Simulation summary

Compound; Space group; Functional; Hole effective mass along the heaviest direction [m_e]; Valence-band density-of-states effective mass [m_e]; Effective density of states in the valence band at room temperature [cm^-3]
tetragonal ordered GeTe0.8Se0.2; I4/mmm, no. 139; HSE06 with spin–orbit coupling; 0.041; 0.14; 1.3e+18
rhombohedral ordered Hg0.5Cd0.5Te0.5Se0.5; R3m, no. 160; HSE06 with spin–orbit coupling; 1.5; 0.25; 3.2e+18
rhombohedral Cr2 O12 P3; R-3, no. 148; HSE06; 32; 6.4; 4.1e+20
monoclinic Ba3 O6 Ru1; C2/m, no. 12; HSE06; 14; 7.0; 4.6e+20